D019 Ti3In in P6_3/mmc, No. 194 by DFT (r2SCAN) -> mass density 5.97 g cm⁻³, decomposition energy ΔEd (compound minus competing phases) 10 meV/atom, cohesive energy of the solid 4.29 eV/atom, density of states at the Fermi level 0.68 per eV per atom
Ba2NbVO6 in I4/mmm, No. 139 by r2SCAN+U -> net magnetic moment μ 0.00 Bohr magnetons per atom
Ac2ThO4I2 in I4/mmm, No. 139 by r2SCAN+rVV10 -> B0 44 GPa
HfCoSiH in P4/nmm, No. 129 by DFT (r2SCAN) -> net magnetic moment μ 0.00 Bohr magnetons per atom